Simulation summary

r2SCAN+U shifted to the HSE06 gap gives trigonal FrGdMo2O8 (space group P-3m1, No. 164) a static refractive index n(0) of 1.76, an ion-clamped dielectric constant of 3.11, a refractive index at 589 nm of 1.80, a long-wavelength Δn of 0.032, a Δn(589 nm) of 0.033 and a reciprocal dispersive power of 31.
r2SCAN+rVV10 shifted to the HSE06 gap predicts that FrCl5 (space group C2/m) has a static refractive index n(0) of 2.02, an ion-clamped dielectric constant of 4.09, a refractive index at 589 nm of 2.15, a long-wavelength Δn of 0.761, a Δn(589 nm) of 0.975 and a reciprocal dispersive power of 9.5.
r2SCAN shifted to the HSE06 gap predicts that tetragonal Fr2CuF6 (space group I4/mmm, No. 139) has a static refractive index n(0) of 1.65, an ion-clamped dielectric constant of 2.73, a refractive index at 589 nm of 1.80, a long-wavelength Δn of 0.016, a Δn(589 nm) of 0.062 and a threshold energy for direct absorption of 1 per micrometer of 2.10 eV.
r2SCAN+rVV10 shifted to the HSE06 gap gives triclinic C32H28Cl2CuN4O2 (space group P-1, No. 2) a static refractive index n(0) of 1.84, an ion-clamped dielectric constant of 3.38, a refractive index at 589 nm of 1.91, a long-wavelength Δn of 0.247, a Δn(589 nm) of 0.302 and a threshold energy for direct absorption of 1 per micrometer of 2.93 eV.
r2SCAN+rVV10 shifted to the HSE06 gap gives triclinic C16H20INO2 (space group P-1, No. 2) a static refractive index n(0) of 1.94, an ion-clamped dielectric constant of 3.75, a refractive index at 589 nm of 2.18, a long-wavelength Δn of 0.678, a Δn(589 nm) of 1.147 and a threshold energy for direct absorption of 1 per micrometer of 2.67 eV.
r2SCAN+U shifted to the HSE06 gap gives monoclinic Li2W(PO4)2 (space group P2_1/c, No. 14) a static refractive index n(0) of 1.77, an ion-clamped dielectric constant of 3.13, a refractive index at 589 nm of 1.86, a long-wavelength Δn of 0.057, a Δn(589 nm) of 0.051 and a threshold energy for direct absorption of 1 per micrometer of 2.15 eV.
r2SCAN+rVV10 shifted to the HSE06 gap gives Cs3Sc2As3 (space group P21/m) a static refractive index n(0) of 2.48, an ion-clamped dielectric constant of 6.14, a refractive index at 589 nm of 3.09, a long-wavelength Δn of 0.166, a Δn(589 nm) of 0.436 and a threshold energy for direct absorption of 1 per micrometer of 1.96 eV.
r2SCAN+U shifted to the HSE06 gap predicts that AcFeHfO5 (space group C2/c) has a static refractive index n(0) of 1.98, an ion-clamped dielectric constant of 3.91, a refractive index at 589 nm of 2.02, a long-wavelength Δn of 0.075, a Δn(589 nm) of 0.084 and a reciprocal dispersive power of 32.
r2SCAN+U shifted to the HSE06 gap predicts that KVOF3 (space group Pnma) has a static refractive index n(0) of 1.57, an ion-clamped dielectric constant of 2.48, a refractive index at 589 nm of 1.59, a long-wavelength Δn of 0.241, a Δn(589 nm) of 0.258 and a reciprocal dispersive power of 48.
r2SCAN shifted to the HSE06 gap gives monoclinic NaAc2TaO6 (space group P2_1/c, No. 14) a static refractive index n(0) of 1.98, an ion-clamped dielectric constant of 3.94, a refractive index at 589 nm of 2.02, a long-wavelength Δn of 0.024, a Δn(589 nm) of 0.026 and a reciprocal dispersive power of 42.
r2SCAN shifted to the HSE06 gap+SOC gives trigonal Ta3PoI7 (space group P3m1, No. 156) a static refractive index n(0) of 2.93, an ion-clamped dielectric constant of 8.59, a refractive index at 589 nm of 3.07, a long-wavelength Δn of 0.204, a Δn(589 nm) of 0.413 and a threshold energy for direct absorption of 1 per micrometer of 1.12 eV.
r2SCAN+rVV10 shifted to the HSE06 gap predicts that orthorhombic FrH2I (space group Pmmn, No. 59) has a static refractive index n(0) of 1.72, an ion-clamped dielectric constant of 2.97, a refractive index at 589 nm of 1.76, a long-wavelength Δn of 0.044, a Δn(589 nm) of 0.048 and a reciprocal dispersive power of 28.